Computed values

- CdZn5S4Te2 (space group No. 156), Bi_Te (site 1 of 2), site fraction 1/8: PET-OMat-S (machine-learned potential) ΔE_sub 1.78 eV
- Au2SnBi (space group P-6m2), Pb substituting for Bi, 1 in 8: HSE06 ΔE_sub -0.05 eV
- Hf4Co7Ge6 (space group No. 229), Sb_Co (6-fold site), site fraction 1/14: PBEsol ΔE_sub 4.90 eV
- HPbSeBr (space group No. 12), I_Br, site fraction 1/6: LDA (remark: doubtful: it includes the strain energy of another functional's geometry) ΔE_sub 0.38 eV
- W4STe7 (space group No. 156), I_Te (site 1 of 7), site fraction 1/28: LDA (remark: doubtful: it includes the strain energy of another functional's geometry) ΔE_sub 0.44 eV
- Ti2SiAs3 (space group No. 115), Hf_Ti, site fraction 1/8: PBEsol ΔE_sub -0.11 eV
- MnGaGe (space group No. 129), vanadium at the gallium position, site fraction 1/8: r2SCAN (remark: doubtful) ΔE_sub -0.27 eV
- Ni2As (space group Fm-3m), Fe substituting for Ni, 1 in 16: r²SCAN+rVV10 ΔE_sub 0.38 eV
- CaV2O5 (space group Pmmn), Ir substituting for V, 1 in 8: r2SCAN (remark: doubtful: it includes the strain energy of another functional's geometry) ΔE_sub 7.68 eV
- HfZr4Zn5 (space group No. 123), Mo_Hf, site fraction 1/4: PET-MAD-S 1.6+D3(BJ) (machine-learned potential) ΔE_sub 1.21 eV
- Al6PAs5 (space group No. 21), Sb_As (site 1 of 3), site fraction 1/10: optB86b-vdW (remark: doubtful: it includes the strain energy of another functional's geometry) ΔE_sub 0.91 eV
- Zr2PdNi3In2 (space group No. 115), Y_Zr, site fraction 1/8: r2SCAN ΔE_sub -0.03 eV
- Ti2Te (space group No. 139), Pb_Ti, site fraction 1/18: r²SCAN+SOC (remark: doubtful: it includes the strain energy of another functional's geometry) ΔE_sub 2.16 eV
- Ca3Ag2Al9 (space group No. 12), Hg_Al (8-fold site), site fraction 1/18: LDA (remark: doubtful: it includes the strain energy of another functional's geometry) ΔE_sub -0.27 eV
- Ba3Ca3As2P4 (space group No. 189), Sb_As, site fraction 1/6: MACE-MPA-0 (machine-learned potential) ΔE_sub 0.37 eV
- PtTe2 (space group P-3m1), Zn substituting for Pt, 1 in 9: HSE06 ΔE_sub 1.21 eV
- Ti5Al2C3 MAX phase, Ge_Al, site fraction 1/8: PET-MAD-S 1.6 (machine-learned potential) ΔE_sub -0.41 eV
- HfZr3N2 (space group Amm2), C substituting for N (next to 1 Hf and 5 Zr), 1 in 8: PBEsol ΔE_sub 2.10 eV
- Pt3In2 (space group No. 194), Al_In (site 1 of 3), site fraction 1/16: HSE06 ΔE_sub -0.84 eV
- Y2Co12P7 (space group No. 174), Se_P (site 1 of 3), site fraction 1/14: PBEsol ΔE_sub 1.59 eV
- Rh4SiP (space group R-3m), Se substituting for P, 1 in 4: optB86b-vdW (remark: doubtful: it includes the strain energy of another functional's geometry) ΔE_sub 1.77 eV
- Cr6GaAs (space group Pm-3), Si substituting for Ga, 1 in 4: PET-OMat-S (machine-learned potential) ΔE_sub -1.31 eV
- Te2Se (space group No. 160), Bi_Se, site fraction 1/16: rev-vdW-DF2 (remark: doubtful: it includes the strain energy of another functional's geometry) ΔE_sub 0.62 eV
- La7Pt2Te2 (space group No. 44), Zr_La (3-fold site), site fraction 1/21: PBEsol ΔE_sub 1.48 eV